Relaxed structures from a DFT study of interstitial Li at the P core of the perfect 60° dislocation in GaP (F-43m)

They can include metastable forms and reference structures, such as a clean host or a free molecule. Learned potentials proposed many of the starting structures, and made any amorphous part.

The defect in the dipole's cell (Ga288LiP288, charge +1), relaxed in r2SCAN:
577
Lattice="18.2202 -18.9769 -0.8794 21.7806 18.9769 0.4988 0 0 15.4207" pbc="T T T"
P 23.852 -0.412 -0.226
P 22.121 -3.563 0.001
Ga 17.622 -2.773 -0.014
Ga 24.336 -2.755 0.005
P 20.067 -6.721 0.146
Ga 22.282 -5.931 0.126
P 15.473 -3.61 0.068
P 19.854 -16.209 0.192
Ga 15.506 -15.416 0.246
Ga 22.139 -15.411 0.193
P 22.295 -13.037 0.219
Ga 24.561 -12.271 0.239
Ga 17.865 -12.248 0.246
P 17.906 -9.887 0.246
P 24.618 -9.876 0.214
Ga 20.119 -9.087 0.204
P 26.877 -6.643 0.191
Ga 15.636 -5.958 0.203
P 29.165 -3.291 0.175
P 15.651 -13.057 0.304
Ga 26.866 -9.063 0.255
Ga 29.13 -5.751 0.255
P 10.657 -0.656 0.275
Ga 13.526 -9.12 0.36
P 13.47 -6.792 0.362
Ga 11.183 -2.933 0.393
P 11.329 -9.895 0.482
Ga 31.623 -2.631 0.47
Ga 9.107 -6.134 0.59
P 38.894 -0.418 0.636
P 6.884 -6.784 0.694
P 9.094 -3.844 0.71
P 32.248 -0.31 0.705
Ga 34.562 0.428 0.667
Ga 4.979 -2.755 0.844
P 35.064 2.761 0.805
Ga 33.122 6.77 0.924
P 5.512 -0.433 1.038
Ga 7.853 0.279 1.048
Ga 1.173 0.422 1.012
Ga 30.907 3.814 0.964
P 30.897 6.109 1.022
P 8.466 2.619 1.114
P 28.75 3.006 1.116
Ga 28.669 9.88 1.124
P 10.859 5.779 1.238
Ga 26.5 6.808 1.197
P 13.134 9.105 1.236
P 26.463 9.132 1.216
Ga 10.868 3.25 1.27
P 24.339 5.951 1.307
Ga 13.146 6.699 1.322
P 19.876 9.081 1.331
Ga 15.397 9.887 1.309
Ga 22.094 9.887 1.307
P 22.147 12.247 1.336
P 15.453 12.276 1.31
Ga 24.364 13.064 1.297
P 15.632 2.72 1.427
Ga 17.85 3.541 1.44
Ga 24.465 3.601 1.365
P 17.699 5.913 1.366
Ga 19.921 6.716 1.357
Ga 17.727 13.04 1.353
P 17.919 15.407 1.413
P 24.532 15.421 1.376
Ga 20.206 16.216 1.421
P 13.874 -0.521 1.508
P 22.316 2.753 1.452
Ga 16.025 0.356 1.598
P 20.529 -0.422 1.678
P 27.162 -0.336 1.702
Ga 22.698 0.406 1.662
P 18.76 -3.573 1.936
Ga 20.946 -2.77 1.9
P 25.573 -3.508 1.976
Ga 14.351 -2.826 1.98
Ga 27.827 -2.651 2.031
Ga 29.073 0.874 1.964
Ga 18.787 -15.404 2.128
Ga 21.189 -12.243 2.148
P 21.241 -9.872 2.134
Ga 23.478 -9.085 2.133
P 16.746 -6.742 2.132
P 23.446 -6.705 2.069
Ga 18.935 -5.934 2.065
Ga 25.681 -5.891 2.095
P 16.542 -16.23 2.161
P 18.952 -13.041 2.166
Ga 14.599 -12.239 2.245
P 27.995 -9.905 2.199
Ga 16.809 -9.095 2.179
P 30.265 -6.608 2.213
P 14.614 -9.9 2.274
Ga 12.372 -6.034 2.307
P 12.257 -3.714 2.296
Ga 10.228 -9.159 2.432
Ga 32.557 -5.88 2.354
P 32.715 -3.494 2.404
P 10.202 -6.854 2.491
Ga 35.065 -2.749 2.466
Ga 5.844 -5.97 2.646
P 35.575 -0.415 2.582
Ga 37.863 0.405 2.572
P 5.93 -3.632 2.747
Ga 8.141 -2.975 2.679
Ga 31.364 0.695 2.676
Ga 34.103 3.645 2.752
P 34.176 5.972 2.831
P 2.205 -0.398 2.933
P 31.9 2.966 2.862
P 8.758 -0.707 3.002
Ga 4.495 0.41 2.966
P 5.006 2.751 2.998
Ga 7.351 3.473 3.041
Ga 29.805 6.838 2.972
P 29.774 9.145 3.029
Ga 27.652 3.764 3.065
P 7.457 5.873 3.051
P 27.61 6.074 3.107
Ga 12.006 9.938 3.149
P 12.17 2.6 3.207
P 14.309 5.888 3.244
Ga 9.723 6.65 3.16
Ga 23.233 6.74 3.239
P 16.522 9.084 3.242
P 23.186 9.093 3.227
Ga 25.381 9.912 3.16
P 25.413 12.252 3.209
Ga 12.62 0.224 3.324
P 25.573 2.806 3.298
Ga 14.405 3.494 3.304
P 21.041 5.923 3.289
Ga 16.55 6.704 3.28
Ga 18.765 9.872 3.26
P 18.826 12.241 3.277
Ga 21.068 13.044 3.274
P 21.261 15.407 3.338
Ga 23.508 16.239 3.319
P 19.004 2.749 3.392
Ga 21.192 3.562 3.366
P 17.198 -0.428 3.572
P 23.851 -0.412 3.63
Ga 19.373 0.393 3.568
Ga 25.982 0.482 3.584
Ga 17.621 -2.771 3.842
P 15.473 -3.61 3.926
P 22.121 -3.563 3.857
Ga 24.336 -2.755 3.861
P 19.853 -16.209 4.048
Ga 22.138 -15.411 4.049
P 20.067 -6.721 4.001
P 26.878 -6.644 4.045
Ga 22.282 -5.931 3.981
P 29.166 -3.29 4.03
Ga 15.506 -15.416 4.102
P 22.296 -13.038 4.074
Ga 24.564 -12.273 4.094
Ga 17.866 -12.248 4.101
P 17.906 -9.887 4.102
P 24.619 -9.877 4.069
Ga 20.119 -9.087 4.059
Ga 26.869 -9.065 4.112
Ga 15.636 -5.958 4.06
Ga 29.13 -5.75 4.11
P 10.657 -0.662 4.124
P 15.651 -13.057 4.159
Ga 13.526 -9.12 4.216
P 13.47 -6.792 4.218
Ga 11.184 -2.933 4.245
P 11.329 -9.895 4.338
Ga 31.624 -2.63 4.325
Ga 9.106 -6.134 4.445
P 6.883 -6.785 4.549
P 38.893 -0.418 4.491
Ga 34.564 0.427 4.521
P 9.095 -3.846 4.565
P 32.251 -0.31 4.56
Ga 4.98 -2.752 4.7
P 35.064 2.76 4.66
Ga 30.907 3.814 4.82
Ga 33.121 6.77 4.779
P 5.516 -0.432 4.894
Ga 7.86 0.293 4.904
Ga 1.173 0.422 4.867
P 30.896 6.109 4.877
P 8.484 2.628 4.966
P 28.75 3.007 4.972
Ga 28.669 9.879 4.979
Ga 10.898 3.312 5.091
P 10.881 5.774 5.071
Ga 13.123 6.668 5.144
Ga 26.5 6.808 5.052
P 13.133 9.09 5.09
P 26.462 9.131 5.071
Ga 24.465 3.602 5.22
P 17.697 5.916 5.216
P 24.339 5.951 5.162
Ga 19.916 6.715 5.212
P 19.876 9.081 5.186
Ga 15.39 9.883 5.161
Ga 22.093 9.887 5.162
P 22.147 12.247 5.191
P 15.452 12.273 5.165
Ga 17.725 13.039 5.208
Ga 24.363 13.065 5.153
P 24.532 15.421 5.232
P 15.62 2.729 5.267
P 22.315 2.753 5.307
Ga 17.838 3.545 5.294
P 17.918 15.406 5.268
Ga 20.205 16.216 5.276
P 13.865 -0.514 5.353
Ga 16.013 0.368 5.45
P 20.529 -0.421 5.534
Ga 22.697 0.407 5.517
P 27.162 -0.337 5.557
P 18.76 -3.572 5.791
P 25.573 -3.509 5.831
Ga 14.348 -2.816 5.833
Ga 20.946 -2.769 5.755
Ga 29.074 0.873 5.816
P 23.446 -6.705 5.924
Ga 18.935 -5.933 5.92
Ga 25.681 -5.892 5.948
Ga 27.827 -2.652 5.885
P 16.542 -16.23 6.017
Ga 18.787 -15.405 5.983
P 18.952 -13.041 6.021
Ga 21.19 -12.243 6.002
P 21.241 -9.872 5.989
Ga 16.809 -9.095 6.034
Ga 23.479 -9.085 5.986
P 16.746 -6.743 5.987
Ga 14.599 -12.239 6.1
P 14.614 -9.9 6.129
P 27.995 -9.912 6.053
P 30.265 -6.61 6.066
Ga 12.372 -6.033 6.162
Ga 32.556 -5.88 6.207
P 12.256 -3.713 6.15
Ga 10.228 -9.159 6.287
P 10.202 -6.854 6.346
P 32.715 -3.494 6.259
Ga 35.064 -2.749 6.321
P 35.574 -0.415 6.438
Ga 37.862 0.405 6.428
Ga 5.844 -5.969 6.5
Ga 8.142 -2.973 6.532
Ga 31.364 0.694 6.53
P 5.931 -3.631 6.602
Ga 34.103 3.645 6.607
P 31.901 2.965 6.717
P 34.176 5.972 6.686
P 2.205 -0.399 6.788
Ga 4.495 0.411 6.818
Ga 29.805 6.837 6.828
P 8.761 -0.705 6.855
P 5.008 2.751 6.852
Ga 7.355 3.476 6.885
Ga 27.651 3.764 6.92
P 7.462 5.874 6.904
P 29.774 9.145 6.885
P 12.168 2.611 7.049
P 27.61 6.073 6.963
Ga 9.743 6.633 6.973
Ga 12.005 9.934 6.994
Ga 25.38 9.912 7.015
P 14.303 5.889 7.086
P 21.041 5.923 7.143
Ga 16.544 6.701 7.128
Ga 23.232 6.74 7.094
P 16.521 9.083 7.094
P 23.186 9.093 7.082
Ga 18.763 9.872 7.114
P 18.825 12.241 7.132
P 25.413 12.252 7.064
Ga 21.067 13.044 7.128
Ga 12.616 0.236 7.168
P 19 2.75 7.245
P 25.572 2.805 7.153
Ga 14.404 3.497 7.153
Ga 21.189 3.562 7.22
P 21.261 15.406 7.193
Ga 23.508 16.239 7.174
P 17.194 -0.426 7.422
Ga 19.369 0.395 7.422
Ga 25.983 0.482 7.439
P 23.852 -0.412 7.485
P 22.121 -3.563 7.712
Ga 17.619 -2.769 7.696
Ga 24.336 -2.755 7.715
Ga 22.282 -5.931 7.835
P 15.471 -3.608 7.778
P 19.853 -16.209 7.902
Ga 22.138 -15.411 7.9
P 22.296 -13.038 7.928
Ga 24.564 -12.273 7.941
P 24.619 -9.877 7.923
Ga 20.119 -9.087 7.914
P 20.067 -6.721 7.856
P 26.878 -6.644 7.899
Ga 15.636 -5.956 7.914
P 29.165 -3.29 7.885
Ga 15.506 -15.416 7.957
P 15.651 -13.057 8.014
Ga 17.866 -12.248 7.956
P 17.906 -9.888 7.957
Ga 26.869 -9.065 7.957
Ga 29.13 -5.75 7.962
P 10.659 -0.658 7.978
Ga 13.526 -9.119 8.071
P 13.47 -6.791 8.073
Ga 11.184 -2.929 8.099
P 11.329 -9.895 8.193
Ga 31.623 -2.63 8.179
Ga 9.107 -6.133 8.299
P 38.893 -0.419 8.346
P 6.884 -6.784 8.404
P 9.096 -3.844 8.419
P 32.248 -0.31 8.416
Ga 34.562 0.428 8.377
P 35.064 2.761 8.515
Ga 4.98 -2.752 8.554
Ga 33.122 6.77 8.634
P 5.517 -0.431 8.747
Ga 1.173 0.422 8.721
Ga 30.907 3.813 8.674
P 30.897 6.108 8.732
Ga 7.861 0.294 8.755
P 8.484 2.629 8.815
P 28.75 3.006 8.827
Ga 28.669 9.88 8.834
Ga 10.898 3.314 8.931
P 10.881 5.774 8.916
Ga 26.5 6.808 8.907
P 13.133 9.091 8.94
P 26.462 9.132 8.926
P 24.339 5.951 9.017
Ga 13.123 6.669 8.982
P 19.876 9.081 9.04
Ga 15.391 9.883 9.011
Ga 22.093 9.887 9.017
P 22.147 12.247 9.046
P 15.452 12.273 9.019
Ga 24.364 13.065 9.008
P 15.619 2.729 9.12
Ga 17.837 3.544 9.148
Ga 24.465 3.601 9.075
P 17.698 5.916 9.066
Ga 19.917 6.715 9.065
Ga 17.725 13.039 9.062
P 17.918 15.406 9.123
P 24.533 15.421 9.087
Ga 20.205 16.215 9.131
P 13.866 -0.516 9.201
P 22.315 2.753 9.161
Ga 16.013 0.368 9.303
P 20.528 -0.421 9.387
P 27.162 -0.336 9.413
Ga 22.696 0.406 9.372
P 18.759 -3.573 9.644
Ga 20.945 -2.769 9.61
P 25.573 -3.509 9.686
Ga 14.348 -2.816 9.686
Ga 27.827 -2.651 9.741
Ga 29.073 0.874 9.675
Ga 18.787 -15.405 9.838
P 21.241 -9.872 9.844
Ga 23.478 -9.085 9.84
P 16.746 -6.742 9.841
P 23.446 -6.704 9.779
Ga 18.935 -5.933 9.775
Ga 25.68 -5.891 9.802
P 16.542 -16.23 9.872
P 18.952 -13.041 9.877
Ga 21.189 -12.243 9.856
P 27.994 -9.904 9.907
Ga 16.808 -9.094 9.889
P 30.265 -6.607 9.92
Ga 14.599 -12.239 9.956
P 14.614 -9.899 9.984
Ga 12.372 -6.032 10.017
P 12.256 -3.711 10.004
Ga 10.228 -9.158 10.142
Ga 32.557 -5.879 10.06
P 32.715 -3.493 10.114
P 10.202 -6.853 10.2
Ga 35.065 -2.749 10.176
P 35.575 -0.415 10.292
Ga 37.863 0.405 10.282
Ga 5.845 -5.97 10.355
Ga 8.143 -2.975 10.386
Ga 31.364 0.695 10.386
P 5.931 -3.632 10.456
Ga 34.103 3.645 10.462
P 34.176 5.972 10.541
P 2.204 -0.398 10.643
P 31.9 2.966 10.572
P 8.761 -0.706 10.707
Ga 4.494 0.409 10.671
P 5.006 2.751 10.706
Ga 7.35 3.474 10.728
Ga 29.805 6.838 10.683
P 29.774 9.145 10.74
Ga 27.652 3.764 10.775
P 7.456 5.873 10.759
P 27.61 6.074 10.818
Ga 9.723 6.651 10.786
Ga 12.005 9.941 10.839
P 12.17 2.603 10.89
P 14.312 5.888 10.925
Ga 23.232 6.74 10.949
P 16.522 9.084 10.947
P 23.186 9.093 10.937
Ga 25.381 9.912 10.87
P 25.414 12.252 10.919
Ga 12.615 0.227 11.013
P 25.573 2.806 11.008
Ga 14.404 3.494 11.006
P 21.04 5.923 10.997
Ga 16.552 6.705 10.977
Ga 18.765 9.873 10.967
P 18.826 12.242 10.987
Ga 21.068 13.044 10.983
P 21.261 15.407 11.048
Ga 23.508 16.239 11.029
P 19.003 2.748 11.097
Ga 21.192 3.562 11.074
P 17.198 -0.429 11.273
P 23.851 -0.412 11.34
Ga 19.372 0.393 11.276
Ga 25.982 0.482 11.295
P 15.472 -3.61 11.631
P 22.121 -3.563 11.567
Ga 17.621 -2.772 11.55
Ga 24.336 -2.755 11.571
P 20.066 -6.721 11.711
Ga 22.282 -5.931 11.691
P 29.166 -3.291 11.74
P 19.854 -16.209 11.758
Ga 15.506 -15.416 11.812
Ga 22.139 -15.411 11.756
P 22.294 -13.038 11.784
Ga 24.56 -12.271 11.798
Ga 17.866 -12.248 11.811
P 17.906 -9.887 11.812
P 24.617 -9.876 11.779
Ga 20.119 -9.087 11.769
Ga 26.866 -9.062 11.814
P 26.877 -6.643 11.755
Ga 15.636 -5.958 11.768
Ga 29.13 -5.751 11.818
P 10.659 -0.658 11.832
P 15.651 -13.057 11.869
Ga 13.526 -9.119 11.926
P 13.469 -6.79 11.928
P 11.329 -9.895 12.048
Ga 11.185 -2.93 11.954
Ga 31.624 -2.63 12.035
Ga 9.107 -6.133 12.154
P 38.893 -0.418 12.202
Ga 34.564 0.427 12.231
P 6.884 -6.784 12.259
P 9.096 -3.844 12.274
P 32.251 -0.31 12.27
Ga 4.979 -2.755 12.409
P 35.064 2.76 12.371
Ga 30.907 3.814 12.53
Ga 33.121 6.77 12.489
P 5.511 -0.433 12.603
Ga 7.851 0.28 12.609
Ga 1.173 0.423 12.576
P 30.896 6.109 12.587
P 8.462 2.621 12.669
P 28.749 3.007 12.682
Ga 10.859 3.253 12.749
Ga 28.669 9.88 12.689
P 10.865 5.783 12.751
Ga 13.15 6.714 12.796
Ga 26.5 6.808 12.762
P 13.135 9.113 12.794
P 26.463 9.131 12.782
Ga 24.465 3.602 12.93
P 17.699 5.912 12.917
P 24.338 5.951 12.872
Ga 19.921 6.715 12.92
P 19.876 9.08 12.895
Ga 15.4 9.89 12.864
Ga 22.094 9.887 12.872
P 22.147 12.247 12.902
P 15.454 12.277 12.875
Ga 17.727 13.041 12.917
Ga 24.364 13.064 12.863
P 24.532 15.421 12.942
P 13.872 -0.52 13.049
P 15.629 2.719 12.964
P 22.316 2.753 13.017
Ga 17.848 3.54 13.003
P 17.919 15.408 12.978
Ga 20.206 16.216 12.986
P 20.529 -0.422 13.242
Ga 16.023 0.356 13.158
Ga 22.697 0.406 13.227
P 27.162 -0.337 13.267
P 18.76 -3.573 13.5
P 25.573 -3.509 13.542
Ga 14.351 -2.823 13.541
Ga 20.946 -2.77 13.465
Ga 29.074 0.873 13.527
P 23.446 -6.704 13.634
Ga 18.935 -5.933 13.63
Ga 27.827 -2.652 13.596
P 16.542 -16.23 13.727
Ga 18.787 -15.404 13.693
P 18.952 -13.041 13.732
Ga 21.189 -12.243 13.712
P 21.241 -9.872 13.699
Ga 16.809 -9.094 13.744
Ga 23.477 -9.085 13.697
P 16.746 -6.742 13.697
Ga 25.68 -5.892 13.659
Ga 14.599 -12.239 13.811
P 14.614 -9.9 13.839
P 27.992 -9.899 13.763
P 30.265 -6.609 13.777
Ga 12.372 -6.032 13.873
Ga 32.558 -5.879 13.918
P 12.256 -3.71 13.861
Ga 10.228 -9.158 13.998
P 32.715 -3.494 13.969
Ga 35.065 -2.749 14.032
P 10.202 -6.853 14.056
P 35.574 -0.414 14.149
Ga 37.862 0.405 14.138
Ga 5.845 -5.97 14.21
Ga 8.144 -2.976 14.241
Ga 31.364 0.694 14.24
P 5.931 -3.631 14.312
Ga 34.103 3.645 14.317
P 31.9 2.965 14.427
P 34.176 5.973 14.396
P 2.204 -0.398 14.499
Ga 4.494 0.409 14.529
Ga 29.805 6.838 14.538
P 8.762 -0.706 14.563
P 5.007 2.751 14.563
Ga 7.352 3.473 14.598
Ga 27.651 3.764 14.63
P 7.45 5.873 14.615
P 29.774 9.145 14.595
Li 12.072 4.98 14.717
P 27.61 6.074 14.673
Ga 9.705 6.661 14.68
Ga 12.005 9.938 14.707
Ga 25.381 9.912 14.725
P 12.154 2.565 14.761
P 14.325 5.899 14.798
Ga 16.592 6.713 14.839
Ga 23.233 6.74 14.804
P 16.52 9.088 14.805
P 23.186 9.093 14.792
Ga 18.768 9.873 14.824
P 18.825 12.242 14.842
P 25.414 12.252 14.774
Ga 21.068 13.044 14.839
Ga 12.643 0.163 14.89
P 25.573 2.805 14.863
Ga 14.46 3.453 14.873
Ga 21.193 3.562 14.93
P 21.04 5.923 14.853
P 21.261 15.406 14.904
Ga 23.508 16.238 14.884
P 19.005 2.747 14.955
P 17.199 -0.43 15.133
Ga 19.374 0.391 15.132
Ga 25.983 0.482 15.149
